Simulation summary

With revPBE, we obtain for a neutral In-on-Sb antisite (site 3 of 4) in In5AlSb6 [Pmm2] (24-atom cell) (remark: doubtful) a net magnetic moment of the simulation cell (spin only) of 0.222 μ_B and a maximum site-projected spin moment of 0.026 μ_B.
With BLYP+D3, we obtain for Ga_Zn (site 2 of 5) in Zn5STe4 [No. 160] (1/20 substitution) (remark: doubtful: the moment doesn't fit the electron count, so bands are partly filled on this k-mesh) a net magnetic moment of the simulation cell (spin only) of 0.555 μ_B and a maximum site-projected spin moment of 0.166 μ_B.
Calculations on Ga_Ni in Ni4TiSiO8 [No. 216] (1/8 substitution) with r2SCAN yield a net magnetic moment of the simulation cell (spin only) of 13 μ_B and a maximum site-projected spin moment of 1.588 μ_B.
Calculations on neutral V_Na (site 7 of 7) in Na7Al3O8 [No. 2] (36-atom simulation cell) with r2SCAN+rVV10 yield a net magnetic moment of the simulation cell (spin only) of 1 μ_B and a maximum site-projected spin moment of 0.169 μ_B.
Calculations on In_Sn in SnGeS4 [No. 156] (1/4 substitution) with PBE+D3(BJ) yield a net magnetic moment of the simulation cell (spin only) of 0.943 μ_B and a maximum site-projected spin moment of 0.073 μ_B.
With PBE, we obtain for F_O (site 1 of 4) in Sr3Ti2SnO9 [No. 123] (1/18 substitution) (remark: doubtful: the moment doesn't fit the electron count, so bands are partly filled on this k-mesh) a net magnetic moment of the simulation cell (spin only) of 0.660 μ_B and a maximum site-projected spin moment of 0.138 μ_B.
With LDA, we obtain for Y_Hf in HfSiC2 [No. 160] (at a (0001) biaxial strain of +2.25% (ordered structure's axes), site fraction 1/7) (remark: doubtful) a net magnetic moment of the simulation cell (spin only) of 0.996 μ_B.
With PBE, we obtain for Ga_Ge (site 2 of 3) in SnGe3Si2N8 [No. 6] (1/6 substitution) (remark: doubtful: the moment doesn't fit the electron count, so bands are partly filled on this k-mesh) a net magnetic moment of the simulation cell (spin only) of 0.665 μ_B and a maximum site-projected spin moment of 0.139 μ_B.